formula & space group & functional & formation energy [eV per atom] \\
\hline
tetragonal Ta3W2Cu & #123 & SevenNet-l3i5 (machine-learned potential) & -0.1 \\